DFT results

r2SCAN+rVV10 predicts that Na₃GdBr₆ (P2₁/c) has a Na a-axis RMS displacement at 298 K of 0.202 Å, a b-axis RMS displacement of Na at 298 K of 0.168 Å, an rms thermal displacement of Na atoms parallel to c at 298 K of 0.241 Å, a Gd a-axis RMS displacement at 298 K of 0.140 Å, a b-axis RMS displacement of Gd at 298 K of 0.128 Å and an rms thermal displacement of Gd atoms parallel to c at 298 K of 0.140 Å.